Formula	Symmetry	Functional	Volume-normalized absorption cross section of a small nanosphere in water (400–700 nm) [μm²/μm³]	Volume-normalized absorption cross section of a small nanosphere in water (700–1350 nm) [μm²/μm³]
orthorhombic HfRhGe	Pnma	r2SCAN meta-GGA	13	3.9
orthorhombic La4P3Se	Cmmm	r2SCAN+rVV10	9.6	9.2
tetragonal Y2IrGe2	P4/mbm	r2SCAN meta-GGA	12	6.1
orthorhombic Hg2TeI	Ima2	r2SCAN+rVV10	15	5.8
hexagonal Sc2ZnC	P6_3/mmc	r2SCAN meta-GGA	20	8.8
tetragonal ScTiIn2	P4/mmm	r2SCAN meta-GGA	14	5.4
orthorhombic BaNi2P2	Fddd	r2SCAN meta-GGA	30	7.4
NiCu5Al6	Cmmm	r2SCAN meta-GGA	10	3.4